Simulation summary

With DFT (r2SCAN), we obtain for the vacancy-magnesium pair (VAs–MgGa) in zinc-blende gallium monoarsenide (#216) (charge +2, atom: Ga with 3 As at 2.39 to 2.40 Å, 3.0 Å from the defect) a ground-state Bader charge of Ga of 0.60 e and a shift in the QTAIM atomic charge of Ga from its value in the defect-free crystal of -0.07 e. With PBEsol + Landauer transport, we obtain for the fcc-Rh(111)/melt-quenched-Ta$_{2}$N/fcc-Rh(111) stack with a barrier of about 10 Å (lowest total energy of 3 small trial structures, bottom layer first, close-packed directions parallel, both leads aligned with one another) (remark: the same calculation in r2SCAN missed its lab check on sharp joins of pure metals; a learned potential made the glass; the film has at least partly crystallized) a RA product of 2.82 fΩ m², a mean reflection coefficient for electrons of 86.1 % and a Landauer conductance divided by cross-sectional area of 0.3053 ×10¹⁵ S/m². Calculations on the strontium-hafnium pair (SrLa–HfLa) in hexagonal lanthanum sesquioxide (charge +1, spin 1/2, about C1 symmetry, nucleus: La with 7 O at 2.34 to 2.80 Å, 2.8 Å from the atom with the most spin) with hybrid DFT (HSE06) (remark: a lower, rearranged state exists; the isotropic part lacks core polarization) yield a principal ¹³⁹La hyperfine coupling of smallest magnitude of -18.6 MHz, a middle eigenvalue of the ¹³⁹La hyperfine interaction tensor (ordered by absolute value) of -19.7 MHz and a ¹³⁹La A-tensor principal component (largest in magnitude) of -22.7 MHz. With r2SCAN+rVV10, we obtain for an MFM capacitor at V = 0 (film: Pca21 Hf$_{0.5}$Zr$_{0.5}$O$_{2}$ (001), both electrodes: TaN (111) with Ta termination) (8 cation planes thick, ordered alloy, rock-salt TaN strained to fit the film, abrupt single-domain model, polarization counted from cubic fluorite, with 1 O removed for each outermost cation at its top interface, polarized toward the top interface) (remark: not checked against measurements; an electrode reconstructed) a bulk-normalized out-of-plane polarization at the film's midplane of 89 %. Calculations on the band of the skeletal bend at CH bonded to two C and Ir (mixed with the bend of CH bonded to two C and Ir; skeletal bend at Ir bonded to two C and 9 Ir; the highest in wavenumber of 4 such; 2 modes per cell) at the reacting site after the step RuCp2 → Ru(C5H5)* + C5H5* on bare Ir(111) (1.0 nm² cell) with DFT (PBEsol) (remark: not checked against measurements; the product may have lower forms) yield an out-of-plane IR intensity per cell of 0.1 km/mol. Calculations on one impact of a neutral 25 eV Ar atom on TiN(111), with a full layer of O in the places of the next N (perpendicular incidence, path 0.46 Å from O lying 0.9 Å above the top and 1.34 Å from Ti lying at the top itself, slab temperature 0 K, depths referenced to the highest host atom, positive downward) with r2SCAN molecular dynamics (remark: one trajectory, not a mean) yield an E$_{kin}$ of the slab at 1.2 fs of 0.00 eV, an E$_{kin}$ of the slab at 7.1 fs of 0.00 eV, an E$_{kin}$ of the slab at 13 fs of 0.07 eV, an E$_{kin}$ of the slab at 20.4 fs of 2.63 eV, an E$_{kin}$ of the slab at 23.1 fs of 5.57 eV and an E$_{kin}$ of the slab at 32.2 fs of 11.26 eV. With DFT (r2SCAN), we obtain for Ag_i in amorphous W$_{64}$B$_{20}$N$_{16}$ (optimized from starting points in the largest free-volume pockets, avg. over sites) (remark: this method missed its lab check; a learned potential made the glass; the glass settled further at some sites; other atoms move most in some hops; single hops understate the barrier to diffusion) an energy barrier of the most facile single hop of 2.34 eV and a solution energy at the saddle point of the lowest-barrier hop, relative to bulk Ag of 4.39 eV. Calculations on randomly located carbon interstitial defects (C_i) in cobalt monoaluminide (#221) (6.1 per 100 host sites, ferromagnetic initial configuration, static lattice, directionally averaged) with PBEsol + Kubo-Greenwood (remark: not checked against measurements; functionals differ widely on it; not fully relaxed) yield a residual resistivity ρ_↑ of the spin channel parallel to the initial magnetic moments of 190 uOhm cm and a single-spin-channel residual resistivity ρ$_{0}$ (spin antiparallel to the initial magnetisation) of 240 uOhm cm. Calculations on trisilicon tetranitride (#159) (α-Si$_{3}$N$_{4}$-type, uniaxial tension along [2$\bar{1}$$\bar{1}$0], other stresses relaxed) with DFT (r2SCAN) yield a strain energy at 1% tensile strain of 1.2 meV per atom, a strain energy at 2.5% tensile strain of 7.4 meV per atom, a strain energy at 5% tensile strain of 29.0 meV per atom, a strain energy at 7.5% tensile strain of 64.1 meV per atom, a strain energy at 10% tensile strain of 111.6 meV per atom and a strain energy at 12.5% tensile strain of 170.1 meV per atom. With rev-vdW-DF2 on r2SCAN+rVV10 geometries, we obtain for the reaction Si-Si + H2 → Si-H + H-Si of one molecule with one Si-Si bond in amorphous Si$_{44}$O$_{66}$ (SiOₓ, x = 1.5) (mean of representative bonds, n = 2) (remark: barely checked against measurements; the glass is a bond-switching model; probably about 0.2 eV too low, to judge by coupled cluster on molecules) a TS energy (relative to the isolated molecule and bare glass) of 2.26 eV and an E$_{TS}$ − E(lowest state of the molecule beside the bond) of 2.14 eV. Calculations on In-doped rutile TiO$_{2}$ with 2 In replacing Ti and 1 O vacancy per 16 formula units (lowest-energy config. found, stress = 0, SG P1, ideal rutile axes, a ≤ b) with r2SCAN+rVV10 (remark: not checked against measurements; the rutile cell can't hold a distortion that may lower it; undoped rutile TiO2 comes out much too soft; includes local shifts around the defects) yield an average polar displacement of Ti along a of 0.039 Å, a mean polar displacement Δ_Ti along b of 0.044 Å, a mean polar displacement Δ_Ti along c of 0.005 Å and an ionic polarization calculated from formal charges of 9.4 μC/cm2. Calculations on the gas-phase protolysis Ru(CH3)Cp(CO)2 + CH3CH2OH → Ru(CH3CH2O)Cp(CO)2 + CH4 with transition-state theory with Eckart tunneling on r2SCAN-D4//ωB97X-D3(BJ) (remark: the same calculation in ωB97M-V missed its lab check on rates; another path may be far faster) yield a common logarithm of the high-pressure limiting rate coefficient in cm³ molecule⁻¹ s⁻¹ at 100 °C of -39.1, a common logarithm of the high-pressure limiting rate coefficient in cm³ molecule⁻¹ s⁻¹ at 200 °C of -34.0, a common logarithm of the high-pressure limiting rate coefficient in cm³ molecule⁻¹ s⁻¹ at 300 °C of -30.7 and a common logarithm of the high-pressure limiting rate coefficient in cm³ molecule⁻¹ s⁻¹ at 400 °C of -28.3. With HSE06 ΔSCF on r2SCAN geometries, we obtain for the O atom (of those within 4 Å) whose 1s level changes most at interstitial H (charge -1) in amorphous InGaZnO_x (In/Ga/Zn molar ratio 3/1/2) (remark: not checked against measurements; a learned potential made the glass; without the cell's charged background, about 0.2 eV higher per unit of positive charge; some sites aren't minima in HSE06; some sites include a lasting rearrangement of the glass; most sites probably have a lower form) a ΔE$_{B}$(O 1s) relative to the O average in the defect-free film (mean of 28 sites) of -0.24 eV, an O 1s binding energy minus its mean over O atoms in the defect-free film, lowest of 28 sites of -0.86 eV and a shift in O 1s core-electron binding energy (ΔCEBE) from the O average of the film without defects, maximum of 28 sites of 0.32 eV. With r2SCAN+rVV10, we obtain for polar orthorhombic (Pca21) HfO2 with Ho on 12.5% of the cation sites and compensating vacancies on 3.12% of the O sites (stress-free, one quasi-random Hf28Ho4O62 cell, uniform polarization reversal with oxygen crossing the cation planes, through Pbcm) a mean anion–cation relative displacement of 0.756 Å and a path-averaged dynamical charge of the anion of -2.02 e. With DFT (PBEsol), we obtain for the band of the antisymmetric deformation of CH3 bonded to In (4 modes per cell) at the reacting site after the step Hf-O-H* + InMe3 → Hf-O-InMe2* + CH4 (earlier: HfCl4 binds at O-H and loses Cl as HCl, then H2O replaces the grafted group's Cl with OH, releasing HCl (three times)) on α-cristobalite SiO$_{2}$(101) surface with 4.9 single silanol groups per nm² (1.6 nm² supercell) (remark: such values missed their lab check in r2SCAN+rVV10; noisy force constants; the product may have lower forms) a mean harmonic wavenumber weighted by IR intensity of 1382 cm⁻¹. Calculations on B_Ti in a-Ti$_{35}$Al$_{15}$N$_{50}$ (average over sites) with PBEsol on r2SCAN geometries (remark: not checked against measurements; a learned potential made the glass; some hops differ from the host atom's; only 2 sites gave a value; sites were chosen for an easy hop of the host's atom) yield a binding energy to a neighboring Ti vacancy (positive = attractive) of 0.44 eV. With rev-vdW-DF2, we obtain for SiH2CH3 adsorbed on Si-terminated CoSi2(111) precovered with 2.7 Me-amd per nm² (1.49 nm² cell, Me-amd: N,N'-dimethylacetamidinate) (remark: this method missed its lab check on clean surfaces; an adsorbed state may be short-lived; the layer has a lower arrangement that the search missed) a formation energy (gas-phase references: CH$_{4}$, SiH$_{4}$, H$_{2}$) of -0.68 eV. Calculations on Zn on Sn's site in rutile SnO2 (P42/mnm) (net spin 3 μB at charge +1 and 2 μB at charge 0) with HSE06 + one-dimensional multiphonon theory (remark: the same atoms are lower as another defect; the carrier changes its orbital on the way; from an extrapolated curve; such values missed their lab check badly, and real capture can be far faster) yield a direct nonradiative multiphonon hole capture cross section at T = 300 K, initial charge state 0 of 6.5e-17 cm², a direct nonradiative multiphonon hole capture cross section at T = 150 K, initial charge state 0 of 4.3e-17 cm², a direct nonradiative multiphonon hole capture cross section at T = 450 K, initial charge state 0 of 8.2e-17 cm², a direct multiphonon hole capture coefficient at 300 K for the defect in charge state 0 of 6.4e-10 cm³/s and an E$_{a}$ of the hole-capture cross-section σ$_{p}$(T) around 300 K (initial charge state q = 0) of 0.02 eV. Calculations on Ti on Si's site next to interstitial O in 4H-SiC (P63mc) (4H polytype, charge +1, spin 1/2, on the quasi-cubic site of Si, about Cs symmetry) with PBEsol on HSE06 geometries yield a total spin population on the C atoms of 0.72 electrons, a total spin population on the O atoms of 0.06 electrons, a total spin population on the Si atoms of 0.09 electrons and a total spin population on the Ti atoms of 0.14 electrons. Calculations on a free-standing (010) film of 6 cation layers cut from polar orthorhombic (Pca21) Hf0.5Zr0.5O2 (polar axis c, Hf and Zr in alternate planes, 2×1 cell, bare, doped with 2 Y for Hf and 1 O vacancy per 53 Å² cell, dopants in the outermost cation layer) with LDA on r2SCAN+rVV10 geometries (remark: not checked against measurements) yield a solution energy relative to bixbyite Y$_{2}$O$_{3}$ and monoclinic HfO$_{2}$ of -0.269 eV per Y and a change in the vacuum level difference across the slab relative to the undoped slab (surface closer to the dopants minus surface farther away) of -1.53 eV. Calculations on the aqueous conversion of [Sn(C10H12N2O8)(H2O)2] (square antiprismatic, singlet, ligand bound by 2 amine N and 4 carboxyl O) to [Sn(C10H12N2O8)(H2O)] (pentagonal bipyramidal, singlet, ligand bound by 2 amine N and 4 carboxyl O) (balanced by liquid water; ligand, in any protonation state: ethylenediaminetetraacetate) with ωB97M-V/SMD//B3LYP-D4 with no outer waters (remark: not checked against measurements) yield a standard Gibbs energy change at 25 °C of -19.4 kJ/mol. With G0W0@ωB97X-D3(BJ)//ωB97X-D3(BJ), we obtain for gaseous Pt(MeCp)Me (name: methyl(methylcyclopentadienyl)platinum) (remark: not checked against measurements; a ground state's spin is unsure) a binding energy of occupied level 19 counted down from the HOMO, degenerate levels counted once of 24.0 eV and a binding energy of occupied level 20 counted down from the HOMO, degenerate levels counted once of 27.1 eV. With r2SCAN + transition-state theory with a kT/h prefactor, we obtain for an O vacancy near the interface of amorphous Al2O3 on ZnO(11-20) (5.3 Å into the amorphous Al2O3 from interface 1, total charge +2, reaction: H in the O vacancy + H on a nearby anion → the vacancy + H2) (remark: one path at one site in one model; not checked against measurements) a log10 of the ZPE-corrected reverse rate constant in s⁻¹ at 125 °C of 2.0 and a log10 of the ZPE-corrected reverse rate constant in s⁻¹ at 400 °C of 6.7. With hybrid DFT (HSE06), we obtain for O interstitial near the amorphous Al$_{2}$O$_{3}$/amorphous InGaZn$_{4}$O$_{7}$ interface (0.3 Å from interface 2 in a-Al$_{2}$O$_{3}$, bonded to 3 Al for q = 0 and to 3 Al for q = -2) (remark: one site in one model; a metastable level; the defect moves or rebonds away from this site; not converged with the cell's size; this method missed its lab check) a (-1/-2) charge transition level above the VBM of amorphous Al$_{2}$O$_{3}$ of 1.38 eV and an E$_{C}$ − E$_{t}$ (-1/-2, a-Al$_{2}$O$_{3}$) of 4.05 eV. With LAK on r2SCAN geometries, we obtain for a Zn atom (bonded to 4 O at 1.91 to 2.02 Å) in amorphous In-Zn-O with In:Zn = 1:3 (pristine, quenched model 7) (remark: such values missed their lab check; a learned potential made the glass) a ⁶⁷Zn quadrupole coupling C_Q (eQV_zz/h) of -14.6 MHz. Calculations on an O atom (neighbours Ga at 1.82 Å (which has 4 O), Zn at 1.89 Å (3 O), Ga at 1.91 Å (4 O); 2.81 Å from the defect) at an O vacancy (charge 0; the missing O was bonded to 2 Ga and 1 Zn; nearest metals Zn at 1.4 Å, Ga at 1.7 Å, Ga at 3.0 Å, Ga at 3.1 Å and Ga at 3.4 Å) in amorphous Ga-Zn-O with Ga:Zn = 1:1 (spectrum broadened by 1 eV, photon energies calibrated using the experimental ZnO peak) with r2SCAN with half a core hole (remark: not checked against measurements; a learned potential made the glass) yield an O K-edge XANES peak cross-section (only peak) of 1.30 Mb. Calculations on one impact of a neutral 25 eV Xe atom on monolayer of WSe2 (incident along the normal, on a line that passes 0.51 Å from Se at the top and 1.48 Å from W 1.7 Å below the top, slab at 0 K) with r2SCAN+rVV10 on r2SCAN geometries (remark: not checked against measurements; one trajectory, not a mean) yield a reaction energy for initial slab + free projectile → relaxed slab + outgoing species at rest of 6.69 eV. Calculations on the gas-phase dissociative ionization e⁻ + TiCl3(dmp) → TiCl3 + dmp⁺ (rearranged) + 2 e⁻ (dmp: 3-dimethylaminopropyl) with PBE0-D3(BJ)//ωB97X-D3(BJ) (remark: not checked against measurements) yield a thermochemical threshold at 0 K of 7.71 eV. Calculations on Ba on Hf's site in monoclinic HfO2 (P21/c) (charge -1, spin 1/2, about C1 symmetry, nucleus: Hf with 7 O at 2.00 to 2.75 Å, 2.75 Å from the atom with the most spin) with hybrid DFT (HSE06) (remark: this charge is never the stable one; the isotropic part lacks core polarization) yield a ¹⁷⁷Hf Fermi contact hyperfine interaction of -15.3 MHz and a dipolar ¹⁷⁷Hf hyperfine coupling constant T (A∥ = a$_{iso}$ + 2T) of 0.33 MHz. With DFT (r2SCAN), we obtain for a tungsten interstitial defect (W$_{\mathrm{i}}$) in gallium aluminum arsenide (Ga$_{7}$AlAs$_{8}$) (#216) (ordered alloy) a distance between W and its nearest neighbor Ga in the +2 charge state of 2.54 Å, a distance between W and its nearest neighbor Ga in the +1 charge state of 2.53 Å and a distance between W and its nearest neighbor Ga in the 0 charge state of 2.53 Å. With rev-vdW-DF2, we obtain for Nb6 adsorbed on clean wurtzite ZnO(10$\bar{1}$0) (lowest total energy among the structures sampled, no cluster-surface reaction) (remark: the same calculation in r2SCAN+rVV10 missed its lab check; a larger cell may hold a lower, longer shape; rests on an intact structure that is metastable against reacting with the surface) an E$_{b}$/n relative to isolated adatoms (positive = attractive) of 1.71 eV, a detachment energy of one atom to an isolated adatom of 2.49 eV, a formation energy per atom with respect to bulk metal of 1.62 eV and a fragmentation energy into adsorbed clusters of 3 and 3 atoms of 1.78 eV. Calculations on cleavage along the (0001) plane of hafnium metal (#194) (fracture between adjacent planes of atoms initially 2.52 Å apart) with DFT (r2SCAN) (remark: r2SCAN probably overstates the clean faces' magnetism) yield a largest site magnetic moment with the two halves pulled rigidly apart by 1.9 Å of 0.27 μB, a largest site magnetic moment with the two halves pulled rigidly apart by 2.6 Å of 0.38 μB, a largest site magnetic moment with the two halves pulled rigidly apart by 3.6 Å of 0.44 μB and a max. atomic magnetic moment (rigid cleavage, fully separated) of 0.47 μB.